SnSi2O6 [C2, #5]; r2SCAN, under hydrostatic pressure; bulk modulus B under hydrostatic conditions: 32 GPa